First-principles data

PET-OMat-S (machine-learned potential) predicts that monoclinic Cs2Al2P2S in C2/m has a lowest optical phonon at the zone centre (negative if imaginary) of 42.70 cm⁻¹.